DFT results

| Compound | Space group | System | Theory | Remark | Result |
|---|---|---|---|---|---|
| F penetration into stepped Rh(211) | - | 5.6 F/nm² (4/cell), weakest-bound adatom, surface → subsurface (≤ 2.15 Å deep), most stable site of each, rest on the surface | rev-vdW-DF2 + harmonic transition-state theory | not checked against measurements; the saddle leads to a state with a displaced host atom | log₁₀(k/s⁻¹) at 200 °C -34.3; log₁₀(k/s⁻¹) at 300 °C -26.1; log₁₀(k/s⁻¹) at 400 °C -20.4 |
| the gas-phase protolysis AlH(CH3)2 + HN(CH3)2 → AlH(N(CH3)2)(CH3) + CH4 | - | - | transition-state theory with Eckart tunneling on PW6B95-D3(BJ)//ωB97X-D3(BJ) | the same calculation in ωB97M-V missed its lab check on rates | log10 of the high-pressure-limit rate constant (cm³ molecule⁻¹ s⁻¹) at 100 °C -16.2; log10 of the high-pressure-limit rate constant (cm³ molecule⁻¹ s⁻¹) at 200 °C -15.9; log10 of the high-pressure-limit rate constant (cm³ molecule⁻¹ s⁻¹) at 300 °C -15.6; log10 of the high-pressure-limit rate constant (cm³ molecule⁻¹ s⁻¹) at 400 °C -15.4 |
| bixbyite In2O3 | Ia-3 | C on O's site next to Ga on In's site, charge +3, spin 1/2, on the In site with 6 O at a mean 2.19 Å, about C1 symmetry, nucleus: O with 4 In at 2.13 to 2.34 Å, 2.13 Å from the atom with the most spin | HSE06 hybrid DFT | probably depends on the cell's size | isotropic ¹⁷O hyperfine constant A_iso -77.2 MHz; anisotropic ¹⁷O hyperfine coupling constant b (A∥ = a + 2b) -3.63 MHz; ¹⁷O quadrupolar coupling constant CQ 3.17 MHz; quadrupolar asymmetry parameter ηQ 0.21; integrated spin magnetization in the atom's Voronoi volume 0.038 electrons; PAW-sphere s spin population of the atom 0.008 electrons |
| 4H-silicon carbide | - | B incorporated on the Si sublattice complexed with Mg incorporated on the Si sublattice, global-minimum configuration found for each charge state | HSE06 hybrid DFT | the spin is unsure; not checked against measurements | relaxation volume in charge state -1 with the Fermi level at the valence band maximum 0.9 Å^3; charge-state -1 relaxation volume, Fermi level pinned to the conduction band edge 0.6 Å^3; gradient of formation energy against tensile biaxial strain, (001) plane, charge -1, p-type limit (EF at VBM) 39 meV/%; strain derivative of the defect formation energy for uniaxial stress along [100] (tensile strain positive), charge state -1, EF at the VBM, minimum over defect orientations 4 meV/%; max. dE_f/dε over orientations (uniaxial stress ∥ [100], tensile ε > 0, q = -1, EF = E_VBM) 36 meV/% |
| α-cristobalite SiO2(101) surface with 4.9 single silanol groups per nm² | - | surface O atom (bonded to Si, and to Ru of the adsorbate; 0.4 Å below the adsorbate-free surface's top heavy atom) beside the adsorbed product of the step O-Ru(C5H5)* + HCOOH → O-Ru(O2CH)* + CpH (earlier: RuCp2 binds at O-H and loses Cp as CpH), adsorbed at an areal density of 0.61/nm² | r2SCAN+rVV10 | the product may have lower forms | d(O–Si) 1.61 Å; bond length between surface O and adsorbate Ru 1.95 Å |
| rhombohedral LAO | - | interstitial Mo atom | HSE06 hybrid DFT | a lower state may be missing; less sure for a partly filled d or f shell; r2SCAN misplaces the host's 4f levels; a charge may not be stable; the host's gap may be too narrow; this method missed its lab check | (-2/-1) defect level above the top of the valence band 5.41 eV; (-2/-1) defect level below the bottom of the conduction band 0.07 eV |
| diamond cubic silicon | Fd-3m | Au substitutional complexed with an interstitial vanadium atom, charge 0, spin 1, about C3v symmetry, nucleus: Au with 4 Si at 2.34 to 2.44 Å and 1 V at 2.58 Å, part of the defect, 2.58 Å from the atom with the most spin | HSE06 hybrid DFT | - | integrated spin magnetization in the atom's Voronoi volume -0.135 electrons; PAW-sphere s spin population of the atom -0.007 electrons; p-projected spin magnetization within the atom's PAW sphere -0.085 electrons |
| the aqueous cleavage of the Si-Si bond of SiH(OH)2-SiH3 (a cluster model of silicon) by OH⁻ with N(CH3)4⁺ | - | 3 further explicit waters, etchant at 1 mol/L, its parts already together, associative path | LC-ωPBE-D3(BJ)/SMD//B3LYP-D4 | this method missed its lab check | ΔG(separated reactants → reactant complex) at 25 °C -20.7 kJ mol⁻¹; free-energy difference at 25 °C (first intermediate, an adduct, minus separated reactants) 5.7 kJ mol⁻¹; Gibbs free energy ΔG at 25 °C of the second transition state, in which the Si–Si bond breaks, referenced to infinitely separated reactants 25.1 kJ mol⁻¹; Gibbs free energy of the second intermediate (bond cleaved, new group on the central atom) relative to the separated reactants at 25 °C -13.5 kJ mol⁻¹; relative Gibbs energy of the third transition state (hydrogen transfer, 25 °C, separated reactants = 0) -11.0 kJ mol⁻¹; relative free energy of the product complex (PC) at 25 °C, with the sum of the isolated reactants set to zero -116.7 kJ mol⁻¹ |
| CH2C(CH)CH2* → CH2C(C)CH2* + H* on the Al-terminated NiAl(100) surface | - | - | harmonic transition-state theory on r2SCAN+rVV10//rev-vdW-DF2 | the same calculation in rev-vdW-DF2 missed its lab check on barriers; an H atom lies under the surface at this top, so a lower path may exist; a much lower path may exist | log₁₀ of the forward rate constant kf (s⁻¹) at 200 °C -5.8; log₁₀ of the forward rate constant kf (s⁻¹) at 300 °C -2.5; log₁₀ of the forward rate constant kf (s⁻¹) at 400 °C -0.2; lg(k_rev/s⁻¹) at 300 °C, site-normalised, unit coverages 0.3 |
| monoclinic hafnia | - | Ti incorporated on the Hf sublattice complexed with an interstitial N atom, total magnetic moment 0 μB for q = +3 and 1 μB for q = +2, metastable configuration at q = +3 | HISS | - | mass-weighted atomic displacement between the relaxed +3 and +2 charge states 2.57 amu^½ Å; largest atom displacement on changing charge state, +3/+2 0.13 Å |
| oxygen interstitial near the interface between monoclinic HfO2(001) and amorphous SiO2 | - | site in a-SiO2 at 0.1 Å from interface no. 2, coordinated by 2 Si in the 0 state and by 2 Si in the -2 state | r2SCAN meta-GGA | one site in one model; includes a wider rearrangement of the stack; the defect moves or rebonds away from this site; its depth differs with its charge; the same calculation in HSE06 missed its lab check | ε(0/-2) − E_VBM (monoclinic HfO2) 0.39 eV |
| amorphous Ga-Zn-O with Ga:Zn = 5:1 | - | O atom (bonded to 3 Ga and 1 Zn; 2.94 Å from the defect) at interstitial H (charge +1; as a hydroxyl; nearest metals Ga at 2.4 Å, Zn at 2.5 Å, Zn at 2.5 Å, Ga at 2.6 Å and Ga at 2.8 Å) | LAK on r2SCAN geometries | such values missed their lab check; a learned potential made the glass | ¹⁷O NMR quadrupolar coupling parameter C_Q -2.88 MHz |